First-principles data

r2SCAN ΔSCF on r2SCAN+rVV10 geometries predicts that an N atom (in C12H35HfN4; bonded to 2 C and Hf) of reacted Hf(NEtMe)4 (turned into C12H35HfN4 (with H3 from the slab, on O)) on TiN(111) covered by 2/3 ML O + 1/3 ML OH, both on the N sites that continue the bulk lattice (adsorbed at a surface density of 0.62 × 10¹⁴ per cm²) (remark: not checked against measurements; an idealized termination; other products may be lower) has an initial-state part of the N 1s shift (relative to N bonded to 2 C and Hf in gaseous Hf(NEtMe)4, after adding the adsorbate-free surface's work function) of 1.64 eV.
r2SCAN ΔSCF on r2SCAN+rVV10 geometries predicts that an N atom (in C2H6N; bonded to 2 C, and to Al of the surface) of reacted SiH(NMe2)3 (split into C4H13N2Si (on Al and N) and C2H6N (on Al)) on clean AlN(10-10) (adsorbed at a surface density of 1.08 × 10¹⁴ per cm²) (remark: not checked against measurements; other products may be lower) has a ΔBE_initial(N 1s) vs. N bonded to 2 C and Si in SiH(NMe2)3(g) of 0.12 eV.
PBEsol ΔSCF on HSE06 geometries predicts that an N atom (bonded to 3 Si at 1.70 to 1.78 Å; 1.8 Å from the defect's centre; 3.7 Å into the amorphous Si3N4 from the interface at the N face (000-1) of Al0.25Ga0.75N) at a Si dangling bond (backed by three N) (charge 0; spin moment 1 μB; 5.1 Å into the amorphous Si3N4 from the interface at the N face (000-1) of Al0.25Ga0.75N) in a stack of slab of Al0.25Ga0.75N with Si3N4-covered polar faces (remark: atoms' shifts narrowly missed their lab check; one small model of the interface; includes this model's interface dipole) has an initial-state (IS) core-level shift ΔE_IS of N 1s, with the mean binding energy inside the defect-free Al0.25Ga0.75N taken as zero of -0.55 eV and a total N 1s BE shift minus its initial-state part (ref. mean line inside defect-free Al0.25Ga0.75N) of 0.53 eV.
r2SCAN ΔSCF on r2SCAN+rVV10 geometries gives an N atom (in C6H18N3Sn; bonded to 2 C and Sn) of reacted Sn(NMe2)4 (split into C6H18N3Sn (on Ni and Si) and C2H6N (on Si)) on pristine NiSi(010) in the Pnma setting with b as the smallest lattice parameter (adsorbed at a surface density of 0.44 × 10¹⁴ per cm²) (remark: not checked against measurements; the thin slab distorts; the surface is metastable, as it has a lower form; other products may be lower) a N 1s core-level shift excluding final-state screening (vs. N coordinated to 2 C and one Sn in Sn(NMe2)4 gas, adsorbate-free substrate work function added) of 1.17 eV.